Calculated properties

## Bi2Te2Se, point defect Bi(Se)^{0} in a sheet, 35-atom cell, μi = μi(pure element)
TPSS results
remark: doubtful: it includes the strain energy of another functional's geometry
formation energy E_f: 2.0 eV